First-principles data

AuN2Te [P-1] | r²SCAN+D3(BJ) | enthalpy of formation: -0.01 eV per atom